Within HISS, O_i close to the Ge(001)–HfO2 boundary (0.5 Å into the Ge from interface 1, the upper (001) face of Ge against HfO2, bonded to 2 Ge at charge +2, bonded to 1 Ge + 1 Hf at charge -2) (remark: one site in one model; one charge is only metastable; includes a wider rearrangement of the stack; not converged with the cell's size; the same calculation in HSE06 missed its lab check) is found to have an energy of the +2/+1 charge transition level above the valence-band maximum of germanium of 1.03 eV.